First-principles data

Calculations on rock-salt tantalum carbide (Fm-3m) with rSCAN yield a D(E) averaged from about 0.2 eV below to about 0.2 eV above EF of 0.295 states/eV per atom and a Fermi velocity averaged over the Fermi surface of 10.20 10⁵ m/s.
With DFT-LDA, we obtain for AgTi7 (Fm-3m) a D(E) averaged from about 0.2 eV below to about 0.2 eV above EF of 1.929 states/eV per atom.
With OFR2, we obtain for 1T-niobium disulfide (ε_[1-100] = +1.2%, uniaxial) a D(E) averaged from about 0.2 eV below to about 0.2 eV above EF of 0.635 states/eV per atom and a Fermi velocity averaged over the Fermi surface of 4.271 10⁵ m/s.
Calculations on manganese diboride (P6/mmm) with PBEsol+SOC (remark: not the ground state) yield a D(E) averaged from about 0.2 eV below to about 0.2 eV above EF of 0.308 states/eV per atom, a highest spin moment of any atom of 1.731 Bohr magnetons and a maximum magnitude of the site-projected orbital moment of 0.001 Bohr magnetons. Measurements on MnB2 (P6/mmm) find an ordered moment of 2.6 μB (for Mn, 77 K).